| Formula | System | Functional | Remark | Result |
|---|---|---|---|---|
| Ba$_{4}$Zr$_{3}$O$_{10}$ member of the Ruddlesden-Popper homologous series | (001) film, -2% equibiaxial in-plane strain, Cmce phase | r2SCAN+rVV10 | not checked against measurements; the Ruddlesden-Popper cell can't hold tilts that may lower it | effective coordination number (ECoN) of Zr 6; maximum atomic displacement of Zr relative to its ideal position 0.03 Å; maximum atomic displacement of O relative to its ideal position 0.26 Å |
| zinc-blende-type Al$_{0.75}$Sc$_{0.25}$N alloyed with Mg and Zr at cation fractions of 4.17% and 4.17%, respectively | zero stress, one Al$_{32}$Sc$_{12}$Zr$_{2}$Mg$_{2}$N$_{48}$ special quasirandom structure (SQS) | r2SCAN+rVV10 | - | Zr effective coordination number 4.0; average bond length of Zr 2.064 Å; N effective coordination number 3.8; average bond length of N 1.947 Å |